Task: estimate the AM05 result for the (100) facet of orthorhombic KAgF₃ (space group #62) (6.2 Å film).
Answer: computed energy gap 0.00 eV

Task: estimate the r2SCAN result for trigonal CdZn₂S₂Te (space group #156).
Answer: average electron effective mass 0.15 mₑ